{"formula": "magnesium orthovanadate", "sg": "Cmce", "case": "neutral missing O atom (Va_{O}), O-rich", "xc": "r²SCAN+rVV10", "formation energy E_f [eV]": 5.65}